Task: estimate the HSE06 result for SiSn in P3m1.
Answer: computed band gap 1.04 eV